First-principles data

HgAsP (R3m) by r2SCAN+rVV10 → modulus of elasticity in shear 15 GPa, E 39 GPa